Calculated properties

(001)-oriented polar orthorhombic Hf0.5Zr0.5O2 film (space group Pca2_1) between two short-circuited RuAl(110) electrodes, 10 cation planes thick, ordered alloy, CsCl-type RuAl strained to fit the film, abrupt single-domain model, polarization counted from cubic fluorite, at the interface that the polarization points toward by r2SCAN+rVV10 (remark: not checked against measurements; the film reconstructed here) -> areal density of contacts from the film's O to the electrode's Al 5.0 per nm², shortest length of contacts from the film's O to the electrode's Al 1.83 Å, mean length of contacts from the film's O to the electrode's Al 1.91 Å, areal density of contacts from the film's O to the electrode's Ru 7.6 per nm², shortest length of contacts from the film's O to the electrode's Ru 2.16 Å, mean length of contacts from the film's O to the electrode's Ru 2.33 Å